amorphous Ga-Zn mixed oxide with a molar Ga-to-Zn ratio of 1:5, Zn atom (bonded to 4 O at 1.90 to 2.09 Å) (the higher in coupling of 2 such), defect-free, quenched sample 5 by LAK on r2SCAN geometries (remark: such values missed their lab check; a learned potential made the glass) -> ⁶⁷Zn NQCC (C_Q) -18.3 MHz
amorphous Ga-Zn mixed oxide with a molar Ga-to-Zn ratio of 1:1, Zn atom (bonded to 4 O; 3.28 Å from the defect) at interstitial H (charge -1; as a hydroxyl; nearest metals Ga at 2.4 Å, Zn at 2.5 Å, Zn at 2.5 Å, Ga at 2.8 Å and Ga at 3.0 Å) by r²SCAN (remark: such values missed their lab check; a learned potential made the glass; metals trap two of the electrons) -> ⁶⁷Zn NQCC (C_Q) 33.2 MHz, ηQ 0.81
amorphous In-Zn oxide (In:Zn = 1:3), Zn atom (bonded to 4 O; 2.40 Å from the defect) at interstitial H (charge +1; as a hydroxyl; nearest metals Zn at 2.4 Å, In at 2.5 Å, Zn at 2.5 Å, In at 2.6 Å and Zn at 3.0 Å) by LAK on r2SCAN geometries (remark: such values missed their lab check; a learned potential made the glass) -> ⁶⁷Zn NQCC (C_Q) -30.0 MHz
amorphous In-Ga-Zn oxide (In:Ga:Zn = 1:3:6), Zn atom (bonded to 4 O; 3.46 Å from the defect) at an O vacancy (charge 0; the missing O was bonded to 2 Ga and 1 Zn; nearest metals Ga at 1.5 Å, Ga at 1.6 Å, Zn at 2.4 Å, Ga at 3.3 Å and Zn at 3.5 Å) by r²SCAN (remark: such values missed their lab check; a learned potential made the glass) -> ⁶⁷Zn NQCC (C_Q) 26.3 MHz, ηQ 0.88
amorphous In-Zn mixed oxide with a molar In-to-Zn ratio of 1:5, Zn atom (bonded to 3 O and 1 H; to 4 O without the defect; 1.73 Å from the defect) at an O vacancy holding one H (charge +1; as H on metal; the missing O was bonded to 4 Zn; nearest metals Zn at 1.9 Å, Zn at 2.0 Å, Zn at 2.1 Å, Zn at 2.1 Å and Zn at 3.5 Å) by LAK on r2SCAN geometries (remark: such values missed their lab check; a learned potential made the glass) -> ⁶⁷Zn NQCC (C_Q) -10.3 MHz
amorphous In-Zn mixed oxide with a molar In-to-Zn ratio of 1:2, Zn atom (bonded to 4 O; 3.43 Å from the defect) at an O vacancy holding one H (charge -1; as H on metal; the missing O was bonded to 3 In and 1 Zn; nearest metals In at 2.2 Å, In at 2.2 Å, Zn at 2.3 Å, In at 2.3 Å and In at 3.1 Å) by r²SCAN (remark: such values missed their lab check; a learned potential made the glass; it may ionize in a larger cell; metals trap two of the electrons, and in HSE06 such forms are almost never as stable as charge +1) -> ⁶⁷Zn NQCC (C_Q) -25.8 MHz, ηQ 0.63
amorphous Ga-Zn mixed oxide with a molar Ga-to-Zn ratio of 1:2, Zn atom (bonded to 4 O; 3.91 Å from the defect) at interstitial H (charge -1; as H on metal; nearest metals Ga at 1.6 Å, Ga at 2.4 Å, Zn at 3.0 Å, Zn at 3.2 Å and Zn at 3.3 Å) by r²SCAN (remark: such values missed their lab check; a learned potential made the glass; usually not the lowest form at this charge; includes a lasting rearrangement of the glass) -> ⁶⁷Zn NQCC (C_Q) 19.7 MHz, ηQ 0.35
amorphous In-Zn mixed oxide with a molar In-to-Zn ratio of 1:1, Zn atom (bonded to 4 O; 4.00 Å from the defect) at an O vacancy (charge +2; the missing O was bonded to 2 In and 2 Zn; nearest metals In at 2.4 Å, In at 2.7 Å, Zn at 2.7 Å, Zn at 2.7 Å and Zn at 2.7 Å) by r²SCAN (remark: such values missed their lab check; a learned potential made the glass) -> ⁶⁷Zn NQCC (C_Q) 20.1 MHz, ηQ 0.78